compound  space group  case  theory  remark  result
reaction SiF(OSiH3)3 + NH3 → HF + Si(NH2)(OSiH3)3 in aqueous solution  -  non-ionized species at 1 mol·L⁻¹ in pure water, solvent not modeled explicitly  ωB97M-V/C-PCM//B3LYP-D4  checked against only a few measurements  change in Gibbs energy on reaction at 25 °C 80.8 kJ mol⁻¹
quartz (silicon dioxide)  P3221, trigonal  vacancy–tin defect pair (V_O–Sn_Si), total magnetization (μB): 0 for q = +2, 1 for q = +1  DD-r2SCAN  it has rearranged away from the named sites; one charge is never the lowest (negative U); an unsure charge correction; other motions may carry the capture; the carrier changes its orbital on the way; one vibration describes it poorly; such barriers missed their lab check, and real ones can be far lower  Marcus barrier height for electron trapping at the defect with charge +2 1.60 eV
amorphous multicomponent oxide with In, Ga and Zn cations in a mole ratio of 5:1:6  -  In atom (bonded to 5 O; 3.77 Å from the defect) at an O vacancy (charge +2; the missing O was bonded to 3 In; nearest metals In at 2.3 Å, In at 2.5 Å, In at 3.0 Å, In at 3.2 Å and In at 3.3 Å)  r2SCAN  not checked against measurements; a learned potential made the glass; includes a lasting rearrangement of the glass; without the cell's charged background, about 0.2 eV higher per unit of positive charge; with the core hole its sign may differ  In 1s XPS binding energy shift (initial-state approximation) referenced to the mean of all In sites in the defect-free film 0.23 eV; change in the atom's initial-state In 1s binding energy on introducing the defect 0.18 eV
adsorbed MoOF4 on Mo(110) with preadsorbed B at 23.2 atoms/nm²  -  1.12 nm² surface supercell  rev-vdW-DF2  -  Bader net charge Q_ads -0.12 e; adsorption-induced work function change 0.20 eV; upper end of the adsorbate's harmonic vibrational spectrum 1033 1/cm
an isolated pair of neutral Ne and In atoms  -  lowest electronic state found, relative to the separate atoms  scalar-relativistic r2SCAN  not checked against measurements  pair potential V(r) at r = 3 Å 0.013 eV
gas-phase electron-impact dissociative ionization e + HfCl2Br2 → HfCl2Br⁺ + Br + 2e  -  -  B2GP-PLYP-D3(BJ)//ωB97X-D3(BJ)  not checked against measurements  thermodynamic threshold (T = 0 K) 12.28 eV
Si dangling bond (backed by one Ge, one O and one Si) near the interface of HfO2/SiO2 on Si0.75Ge0.25(001) strained to Si  -  0.6 Å into the Si0.75Ge0.25 from interface 1, the upper (001) face of Si0.75Ge0.25 against SiO2, total charge 0, reaction: Si-H + HF → Si-F + H2  RPBE  one path at one site in one model; not checked against measurements  initial-state energy relative to the isolated neutral passivated site and gas-phase HF 1.10 eV; transition state (TS) energy with the non-interacting neutral passivated defect and HF gas molecule as the reference 1.66 eV; ΔE of the final state (reference: passivated site alone at q = 0 and free HF) -0.63 eV; ΔE(∞), reactants and products each at infinite separation -0.97 eV
wurtzite Al0.67Sc0.33N with B on 8.33% of the cation sites  -  (0001) film at -2% biaxial strain, one quasi-random Al28Sc16B4N48 cell, single domain  PBEsol  not checked against measurements  second-order elastic constant C11 295 GPa; second-order elastic constant C12 159 GPa; second-order elastic constant C13 124 GPa; second-order elastic constant C33 208 GPa; second-order elastic constant C44 78 GPa